## BN (space group F-43m), Ge on B's site, in the growth that favours it most
r2SCAN with HSE06 band edges results
remark: further charges may be stable
formation energy at the VBM for charge state +1: 1.71 eV

## LaCeCu2Bi2Sb2 (space group P4mm)
r2SCAN+rVV10 results
mean atoms-in-molecules (AIM) basin volume for La: 23.0 Å^3
mean atoms-in-molecules (AIM) basin volume for Ce: 21.9 Å^3
mean atoms-in-molecules (AIM) basin volume for Cu: 15.1 Å^3
mean atoms-in-molecules (AIM) basin volume for Bi: 33.3 Å^3
mean atoms-in-molecules (AIM) basin volume for Sb: 30.0 Å^3

## Ba3SrO4 (space group Cmmm), vanadium at the Sr position
r2SCAN with HSE06 band edges results
remark: further charges may be stable
full width at half maximum of the emission band at 300 K for hole capture at charge +2: 0.68 eV

## Cd3Zn2TeSe4 (space group Imm2)
r2SCAN+rVV10 and r2SCAN results
m* (hole polaron): 0.65 m0

## Y2ZrPt2 (space group P4/mbm)
DFT (r2SCAN) results
platinum electric field gradient (Vzz): 30.3 ×10²¹ V/m²
Pt-site field-gradient asymmetry parameter: 0.57

## Ca3Ni8Pd (space group R-3m)
r2SCAN + SOC results
MAE density: 0.21 MJ/m³
E_MCA: 0.029 meV per magnetic atom
anisotropy field: 2.5 T
hardness parameter κ: 2.47
BH_max limit: 8 kJ/m³

## buetschliite-type K2Mn(SeO3)2
r2SCAN + SOC results
MAE density: 0.012 MJ/m³
E_MCA: 0.013 meV per magnetic atom

## Bi2Ti4O11 (100) [C2/c] on Bi2Te2S (0001) [R-3m]
r2SCAN+rVV10 with HSE06 band edges results
remark: this method missed its lab check
CBO (Bi2Ti4O11 relative to Bi2Te2S): 1.97 eV

## Ba2Au6AlGe (space group Immm)
DFT (r2SCAN) results
Ge-site field-gradient asymmetry parameter: 0.30

## In0.3125Al0.6875N/GaN on ZnO(0001)
HSE06 + SOC results
remark: this method failed a lab check: barrier for holes
VBO (In0.3125Al0.6875N relative to GaN): -0.244 eV

## BaMn3As3 (space group P63/m)
r2SCAN + SOC results
MAE density: -1.07 MJ/m³
E_MCA: -0.35 meV per magnetic atom

## BaWO4 (001) [I41/a] on Pb2ZrTiO6 (110) [I4mm] [perovskite (100)]
r2SCAN+rVV10 with HSE06 band edges results
remark: this method missed its lab check
CBO (BaWO4 relative to Pb2ZrTiO6): 0.41 eV

## c-Si, Ru interstitial defect
hybrid DFT (HSE06) results
(0/+1) charge transition level above the VBM: 0.14 eV
(0/+1) charge transition level below the CBM: 1.01 eV
(-1/0) charge transition level above the VBM: 1.13 eV
(-1/0) charge transition level below the CBM: 0.01 eV
measured: Si (Fd-3m): defect level above the valence band 0.26 eV (for Ru, donor, probably interstitial, activation energy), defect level above the valence band 0.26 eV (single crystal, for Ru, donor, interstitial, DLTS), defect level below the conduction band 0.22 eV (for Ru, acceptor, interstitial), defect level below the conduction band 0.14 eV (single crystal, for Ru, acceptor, interstitial, DLTS)

## Sr2LaAl2O7 (space group I4/mmm)
DFT (r2SCAN) results
spin wave stiffness D: 779 meV Å²
Aex: 2.1 pJ/m

## Ti5Au2Al (space group I4/mmm), gold-197 Mössbauer spectra
DFT (r2SCAN) results
Mössbauer quadrupole splitting of gold: -2.08 mm/s
gold electric field gradient (Vzz): -19.6 ×10²¹ V/m²
Au-site field-gradient asymmetry parameter: 0.00

## Y2AgAu (space group P4/mmm)
DFT (r2SCAN) results
gold electric field gradient (Vzz): -4.94 ×10²¹ V/m²
Au-site field-gradient asymmetry parameter: 0.00
Au quadrupolar coupling constant CQ (absolute value): 65.3 MHz

## Sc2CoAu (space group P4/mmm)
DFT (r2SCAN) results
Sc-site field-gradient asymmetry parameter: 0.44

## Ba4AsS2 (space group Cmcm)
r2SCAN+rVV10 results
S 3p PDOS per atom integrated over occupied states: 5.5
occupied S 3p band centre relative to the VBM: -3.55 eV

## I4mm Pb2ZrTiO6(110) [perovskite (100)] on I-4 Cu2ZnSnSe4(100)
r2SCAN+rVV10 with HSE06 band edges results
remark: this method missed its lab check
CBO (Pb2ZrTiO6 relative to Cu2ZnSnSe4): 2.09 eV

## LaAsTe (001) [Pnma] on OsSb2 (010) [Pnnm]
r2SCAN+rVV10 with HSE06 band edges results
remark: this method missed its lab check
VBO (LaAsTe relative to OsSb2): 0.41 eV

## Ca4BiS2 (space group Cmcm)
DFT (r2SCAN) results
antiferromagnetic ordering temperature: 33 K
T_MFA: 106 K
Curie–Weiss temperature: 75 K
energy span of the magnon dispersion: 338 meV

## La3IrAu (space group Pnma)
DFT (r2SCAN) results
iridium electric field gradient (Vzz): -14.9 ×10²¹ V/m²
Ir-site field-gradient asymmetry parameter: 0.09
Ir quadrupolar coupling constant CQ (absolute value): 294 MHz
highest Ir NQR frequency: 147 MHz
gold electric field gradient (Vzz): -20.6 ×10²¹ V/m²
Au-site field-gradient asymmetry parameter: 0.59

## PbI2 on GaSe
r2SCAN+rVV10 with HSE06 band edges results
CBO (PbI2 relative to GaSe): -0.973 eV

## NaMnIBr2 (space group P21/m)
r2SCAN+U+rVV10 results
electron effective mass mn* (density of states): 4.1 m0
electron effective density of states (Nc) at 300 K: 2.1e+20 cm^-3
ΔE to next CB (same spin): 0.22 eV
hole effective mass: 1.1 m0
mdh*: 3.3 m0
valence-band effective DOS at 300 K: 1.5e+20 cm^-3